{"compound": "rhombohedral Zn4TeSe3", "space_group": "R3m", "method": "the RPA on the bulk modulus (on r2SCAN's orbitals)", "RPA bulk modulus [GPa]": 61}
{"compound": "orthorhombic MnFe2Ge3", "space_group": "Cmmm", "method": "r²SCAN", "heat of formation [eV per atom]": -0.04}
{"compound": "orthorhombic Te2SeO7", "space_group": "Pmn21", "method": "r²SCAN", "rigidity modulus [GPa]": 18, "Young modulus [GPa]": 45}
{"compound": "SbB3O6", "space_group": "C2", "method": "HSE", "computed band gap [eV]": 5.32}